We ran HSE06 on chlorine at an interstitial site (Cl_{i}) in YAG (yttrium aluminium garnet) [Ia-3d] (remark: the guest may have taken a host atom's site) and found that its d_min(Cl–Al), q = +1 is 2.27 Å and its d_min(Cl–Al), q = 0 is 2.29 Å. When chlorine at an interstitial site (Cl_{i}) in monoclinic Al7BN8 [Cm] (an ordered alloy) is calculated with DD-RSH-CAM, the d_min(Cl–Al), q = +4 is 2.19 Å and the d_min(Cl–B), q = -3 is 1.79 Å.